Simulation summary

Calculations on tetragonal PbMg2H6 (P4/mmm, #123) with HSE06 yield a calculated energy gap of 2.08 eV.
Calculations on orthorhombic NbWMo3 (Cmcm, #63) with r²SCAN+SOC yield a density of electronic states g(E) within roughly 0.4 eV on either side of the Fermi level of 0.445 states/eV per atom.
Calculations on tetragonal TaSc2Ru3 (P4/mmm, #123) with HSE06 yield a density of electronic states g(E) within roughly 0.2 eV on either side of the Fermi level of 0.248 states/eV per atom, a Voigt–Reuss–Hill shear modulus of 103.4 GPa, a Young's modulus (Voigt–Reuss–Hill average) of 263.1 GPa, an elastic stiffness c11 of 395.7 GPa, an elastic stiffness c12 of 111.0 GPa and an elastic stiffness c13 of 93.99 GPa.
Calculations on Ba2YS3 (P-3m1) with OFR2 (remark: doubtful: it includes the strain energy of another functional's geometry) yield a heat of formation of -2.22 eV/atom.
With MS2, we obtain for rhombohedral KCa2InCl6 (R3, #146) a calculated energy gap of 3.94 eV.
With r²SCANh, we obtain for Sc3AlN4 (R-3m) a calculated direct gap Eg,dir of 2.594 eV.
Calculations on monoclinic PoSe2 (C2/m, #12) with r²SCAN+D3(BJ) yield a heat of formation of -0.06 eV/atom.
Calculations on monoclinic RbBe2F5 (C2, #5) (strained +1.5% in shear between [010] and [100]) with r2SCAN yield a static εr of 4.5.
With r2SCAN, we obtain for trigonal Sn2Ge3C (P3m1, #156) (-1.2% isotropic strain within the (10-10) plane) a V/N of 22.1 A^3/atom.
With LDA, we obtain for tetragonal K2ZnSiS4 (I-4, #82) (remark: doubtful: it includes the strain energy of another functional's geometry) a heat of formation of -1.11 eV/atom.
With optB86b-vdW, we obtain for cubic CaLiLuIn (F-43m, #216) a bulk modulus K of 42 GPa.
With LDA, we obtain for triclinic PdSe2Br6 (P-1, #2) (external pressure of 4 GPa) a V/N of 23.7 A^3/atom.